crystal & space group & case & theory & remark & result \\
\hline
pyrochlore Lu2Zr2O7 & Fd-3m & - & DFT-PBEsol & - & compression modulus 179 GPa \\
Zn$_2$CdMgO$_4$ & Amm2 & - & r²SCAN+D3(BJ) & - & hole effective mass (harmonic mean over directions) 0.679 mₑ \\
FeCoMn$_2$ & P4/mmm & - & DFT-PBEsol & - & volume 11 Å³ per atom \\
Sn$_5$C$_3$ & P$\bar{4}$3m & - & DFT-PBE & - & formation energy per atom 1.0 eV atom⁻¹ \\
ScGaN$_2$ & P$\bar{3}$m1 & - & DFT (LDA) & doubtful: it includes the strain energy of another functional's geometry & configurational energy (P3m1 ordering taken as zero) -3.634 meV per atom \\
Mn$_2$Y$_2$O$_7$ & Fd$\bar{3}$m & -0.75% uniaxial strain along [001] & DFT-PBEsol & - & effective mass of electrons 1.11 mₑ \\
Y4Pd4AlBi & P4/m & - & PW91 & - & frequency of the lowest Γ-point optical mode (negative values denote imaginary frequencies) 57.00 cm⁻¹ \\
Ga$_3$In$_2$YSc$_3$N$_9$ & P31m & - & DFT-PBEsol & - & unit-cell edge length a 5.505 Å; lattice constant c 7.708 Å; density 6.474 g/cm³; mean nearest-neighbour (NN) spacing 2.177 Å \\
CrAuO$_2$ & C2/m & - & PBEsol+U & - & hole effective mass (harmonic mean over directions) 0.429 mₑ; largest single-site spin moment (m$_{max}$) 2.934 μ_B \\
W$_4$SeTe$_7$ & P3m1 & -2% biaxial strain in the (0001) plane & r²SCAN+rVV10 & - & calculated minimum direct band gap 0.942 eV \\
Sn$_3$S$_2$Se$_4$ & R3 & - & PBE+D3(BJ) & without LO-TO splitting & top zone-centre optical mode 295 cm⁻¹ \\
Cr$_3$VSi$_4$ & R3 & +2.4% biaxial strain in the (0001) plane & PET-OMat-S (machine-learned potential) & - & strain energy 14.37 meV per atom; average of the two in-plane principal stresses (tension taken as positive) 7.411 GPa \\
Rb2MnCoF6 & P4/mmm & - & PBE+U & - & volume 15 Å³ per atom \\
Al$_5$Co & P4/mmm & - & DFT-PBEsol & - & density of electronic states g(E) within roughly 0.2 eV on either side of the Fermi level 0.425 states/eV per atom \\
NbP & I4$_1$md & +0.75% biaxial strain in the (100) plane & DFT-PBE & - & frequency of the lowest Γ-point optical mode (negative values denote imaginary frequencies) 176.9 cm⁻¹ \\
Pb8SeTe7 & C2/m & -0.8% uniaxial strain along [010] & PET-MAD-S 1.6 (machine-learned potential) & - & volume 34 Å³ per atom \\
In$_3$P$_2$As & P3m1 & - & DFT-PBE & - & frequency of the lowest Γ-point optical mode (negative values denote imaginary frequencies) 37.67 cm⁻¹ \\
RuCoNiSi6 & I4mm & - & WC & - & density of electronic states g(E) within roughly 0.2 eV on either side of the Fermi level 0.372 states/eV per atom \\
SnGe2O6 & C222 & at 5 GPa & HSE06@PBE & - & calculated minimum direct band gap 4.427 eV \\
Y$_2$Sc$_3$N$_5$ & I4/mmm & - & DFT-PBEsol & - & density 5.070 g/cm³; mean nearest-neighbour (NN) spacing 2.259 Å; unit-cell edge length a 3.292 Å; lattice constant c 23.14 Å; mean distance d$_{avg}$ of the 6 nearest atoms from the Y site 2.338 Å \\
RbC8 & P6/mmm & - & DFT-PBE & - & unit-cell edge length a 4.973 Å; density 2.414 g/cm³; mean nearest-neighbour (NN) spacing 1.637 Å; minimum first-shell coordination distance d$_{min}$ of Rb 3.250 Å; maximum first-shell Rb–neighbour separation r$_{max}$ 3.250 Å \\
Ta5NbC2N4 & Cm & -1.5% uniaxial strain along [001] & DFT (r2SCAN) & - & density of electronic states g(E) within roughly 0.4 eV on either side of the Fermi level 0.211 states/eV per atom; strain energy 3.657 meV per atom; uniaxial stress σ (positive in tension) -6.440 GPa \\
InGaSe2 & R3m & at 2 GPa & r²SCAN+D3(BJ) & - & calculated bandgap 0.9 eV \\
Ga$_2$TeS & R$\bar{3}$m & - & SCAN & - & density of electronic states g(E) within roughly 0.2 eV on either side of the Fermi level 0.424 states/eV per atom; average v$_F$ 8.563 10⁵ m/s \\